formula, symmetry, case, functional, formation energy [eV per atom]
rhombohedral MgB12C2, #166, -, PET-OMAD-S (machine-learned potential), 0.0
monoclinic Cr2Cl5, #15, -, GGA-PBE, -1.0
monoclinic Ga5Al3N8, #8, Cm order with 58% unlike pairs, GGA-PBE, -0.8
Ga5ScN6, Cm, -, PET-OMat-S (machine-learned potential), -0.7